Calculated properties

With HSE06, we obtain for Sr_{Hf}-Ta_{Hf} in ordered Hf₀.₅Zr₀.₅O₂ (Pc, monoclinic) (polar orthorhombic phase, Hf and Zr in alternate (001) planes, charge 0, spin 1/2, about C1 symmetry, nucleus: Zr with 7 O at 2.01 to 2.33 Å, 2.1 Å from the atom with the most spin) (remark: this charge is never the stable one; the isotropic part is numerically unsure by about 3 MHz; the isotropic part lacks core polarization) a ⁹¹Zr Fermi contact term A_iso of 15.1 MHz. With DD-PBE0 on HSE06 geometries, we obtain for N_{O}-N_{O} in m-ZrO₂ (charge +2, spin 1, on the O site with 3 Zr at a mean 2.09 Å and the O site with 3 Zr at a mean 2.09 Å, about C1 symmetry, nucleus: Zr with 6 O at 2.07 to 2.26 Å and 1 N at 2.28 Å, 2.28 Å from the atom with the most spin) (remark: the ground state is unsure; the isotropic part is numerically unsure by about 3 MHz; the isotropic part lacks core polarization) a ⁹¹Zr Fermi contact term A_iso of -20.7 MHz.